First-principles data

LuNbSe₄ [No. 15]
functional: rev-vdW-DF2
electronic density of states near the Fermi level (within about 0.4 eV): 0.173 states/eV per atom

NbPtPd₄ [No. 10]
functional: AM05
electronic density of states near the Fermi level (within about 0.4 eV): 0.720 states/eV per atom

Ta6TeS3 [Amm2]
functional: vdW-DF-cx
electronic density of states near the Fermi level (within about 0.4 eV): 0.559 states/eV per atom

tin (Sn) [No. 69]
functional: HSE06 hybrid DFT
electronic density of states near the Fermi level (within about 0.4 eV): 0.489 states/eV per atom
highest phonon frequency at q = 0 for the cell used in the calculation: 97.71 1/cm

FeIr₄ [No. 87]
functional: DFT (PBEsol)
remark: not the ground state
electronic density of states near the Fermi level (within about 0.4 eV): 1.028 states/eV per atom
near-EF spin polarization: 2.76 %
arithmetic mean of the Voigt and Reuss shear moduli: 194.8 GPa
E_Hill: 486.1 GPa
elastic tensor component C11: 561.2 GPa
elastic tensor component C12: 200.1 GPa

Al₆MoWCo₄ [No. 139]
functional: HSE06 hybrid DFT
electronic density of states near the Fermi level (within about 0.4 eV): 0.272 states/eV per atom
near-EF spin polarization: 0.97 %
largest local spin magnetic moment μ_spin: 1.036 μ_B

copper germanium telluride (Cu₂GeTe₃) [No. 8]
functional: HSE06 hybrid DFT
electronic density of states near the Fermi level (within about 0.4 eV): 0.092 states/eV per atom

TiV2Co6Sn3 [Immm], at 4 GPa
functional: r2SCAN+rVV10
electronic density of states near the Fermi level (within about 0.4 eV): 0.409 states/eV per atom
near-EF spin polarization: 96.99 %
largest local spin magnetic moment μ_spin: 1.210 μ_B

Hf3TiPd2 [P4mm]
functional: HSE06 hybrid DFT
electronic density of states near the Fermi level (within about 0.4 eV): 0.545 states/eV per atom

W3NbSi8 [P4/mmm]
functional: optB88-vdW
electronic density of states near the Fermi level (within about 0.4 eV): 0.196 states/eV per atom

V₆Mo₃MnCr₂ [No. 65]
functional: DFT-LDA
electronic density of states near the Fermi level (within about 0.4 eV): 0.787 states/eV per atom

ZrW₂N₃ [No. 155]
functional: DFT (PBEsol)
electronic density of states near the Fermi level (within about 0.4 eV): 0.349 states/eV per atom
arithmetic mean of the Voigt and Reuss shear moduli: 200.1 GPa
E_Hill: 504.8 GPa
elastic tensor component C11: 618.4 GPa
elastic tensor component C12: 195.3 GPa
elastic tensor component C13: 201.4 GPa

CeY3Ag2 [P4/mmm]
functional: DFT-LDA
remark: doubtful: the average over energy may be far from the value at the Fermi level itself, and can even change the other way
electronic density of states near the Fermi level (within about 0.4 eV): 1.731 states/eV per atom

Zn₃PtSn₈ [No. 221]
functional: r2SCAN meta-GGA
remark: doubtful
electronic density of states near the Fermi level (within about 0.4 eV): 0.478 states/eV per atom

CaNiIn2 [Cmcm]
functional: HSE06 hybrid DFT
electronic density of states near the Fermi level (within about 0.4 eV): 0.349 states/eV per atom

TiTa2AlC2 [P63/mmc], on the lattice of TiMo2AlC2
functional: rev-vdW-DF2
electronic density of states near the Fermi level (within about 0.4 eV): 0.256 states/eV per atom

ZrCoNiGa [Imm2]
functional: AM05
electronic density of states near the Fermi level (within about 0.4 eV): 0.858 states/eV per atom
largest local spin magnetic moment μ_spin: 0.000 μ_B

ScCoC2 [Amm2]
functional: HSE06 hybrid DFT
electronic density of states near the Fermi level (within about 0.4 eV): 0.217 states/eV per atom

W₅Mo [No. 65]
functional: AM05
electronic density of states near the Fermi level (within about 0.4 eV): 0.504 states/eV per atom

HfZr₃Se₆Te₂ [No. 156], -1.5% biaxial strain in the (0001) plane
functional: rVV10
electronic density of states near the Fermi level (within about 0.4 eV): 0.250 states/eV per atom
strain energy: 4.499 meV atom⁻¹
average of the two in-plane principal stresses (tension taken as positive): -1.681 GPa

ordered Zr₂Sn₀.₅Ge₀.₅ [No. 74]
functional: DFT (PBEsol)
electronic density of states near the Fermi level (within about 0.4 eV): 0.751 states/eV per atom
highest phonon frequency at q = 0 for the cell used in the calculation: 245.1 1/cm
ΔE_mix vs. P4/nmm Zr₂Ge and P4/nmm Zr₂Sn: 26.57 meV atom⁻¹

MgY₂ [No. 123]
functional: DFT (PBEsol)
electronic density of states near the Fermi level (within about 0.4 eV): 1.267 states/eV per atom
highest phonon frequency at q = 0 for the cell used in the calculation: 227.1 1/cm

Sr₆AlFeO₂ [No. 225]
functional: N12
electronic density of states near the Fermi level (within about 0.4 eV): 0.929 states/eV per atom
near-EF spin polarization: -53.81 %
highest phonon frequency at q = 0 for the cell used in the calculation: 302.8 1/cm
largest local spin magnetic moment μ_spin: 2.551 μ_B

CaAgSn [C2]
functional: BEEF-vdW
electronic density of states near the Fermi level (within about 0.4 eV): 0.338 states/eV per atom

SrCo2Ge2 [Fmmm]
functional: DFT (PBEsol)
electronic density of states near the Fermi level (within about 0.4 eV): 0.588 states/eV per atom
highest phonon frequency at q = 0 for the cell used in the calculation: 299.2 1/cm

Y₂ZrN₃ [No. 12]
functional: DFT (PBEsol)
electronic density of states near the Fermi level (within about 0.4 eV): 0.192 states/eV per atom
highest phonon frequency at q = 0 for the cell used in the calculation: 564.1 1/cm

Sc3SiO [P4/mbm]
functional: HSE06 hybrid DFT
electronic density of states near the Fermi level (within about 0.4 eV): 0.358 states/eV per atom
highest phonon frequency at q = 0 for the cell used in the calculation: 466.1 1/cm

Zr₄Ta₄SiGe₃ [No. 38]
functional: DFT-LDA
electronic density of states near the Fermi level (within about 0.4 eV): 0.513 states/eV per atom

V8Se3S [I4mm]
functional: rVV10
electronic density of states near the Fermi level (within about 0.4 eV): 0.826 states/eV per atom
arithmetic mean of the Voigt and Reuss shear moduli: 39.38 GPa
E_Hill: 100.9 GPa
highest phonon frequency at q = 0 for the cell used in the calculation: 351.6 1/cm
ΔE_mix vs. P4/nmm V₂S and P4/nmm V₂Se: -0.636 meV atom⁻¹
ν (Hill average): 0.281

Sr₂MoWO₆ [No. 2]
functional: DFT (PBEsol)
electronic density of states near the Fermi level (within about 0.4 eV): 0.346 states/eV per atom
highest phonon frequency at q = 0 for the cell used in the calculation: 741.6 1/cm

Ta4WMo [Amm2]
functional: r2SCAN meta-GGA
electronic density of states near the Fermi level (within about 0.4 eV): 0.852 states/eV per atom
highest phonon frequency at q = 0 for the cell used in the calculation: 215.1 1/cm
ΔE_mix vs. Cmmm W₅Mo and Cmmm Ta₅Mo: -66.39 meV atom⁻¹

Fe8B3C [P422]
functional: HISS
electronic density of states near the Fermi level (within about 0.4 eV): 0.209 states/eV per atom
near-EF spin polarization: -16.99 %
largest local spin magnetic moment μ_spin: 3.071 μ_B